DFT results

## Ru(0001) (clean), band of the C-O stretch of O bonded to C and Ru (2 modes per cell) at the reacting site after the step W(CO)5* → W(CO)4* + CO* (earlier: W(CO)6 dissociates at its bond to CO), 1.0 nm² per periodic cell
r2SCAN+rVV10 results
remark: the product may have lower forms
average interatomic distance in the bonds that stretch: 1.227 Å
Cartesian harmonic force constant k coupling the two atoms along their bond: 53.5 eV/Å²

## BN (F-43m), Ge migration by the interstitial mechanism, path: the lowest for long-range travel, charge +2
r2SCAN results
remark: a rival form or path lies close; not checked against measurements
Em(ΔV/V0 = -1.5%, hydrostatic strain): 4.963 eV
Em(ΔV/V0 = +1.5%, hydrostatic strain): 4.950 eV
Em at -2% biaxial (001) in-plane strain, most favourable orientation: 5.416 eV
Em at +2% biaxial (001) in-plane strain, most favourable orientation: 5.090 eV
diffusion barrier for the most favourable orientation under uniaxial [110] loading, strain -1%: 4.799 eV
diffusion barrier for the most favourable orientation under uniaxial [110] loading, strain +1%: 4.715 eV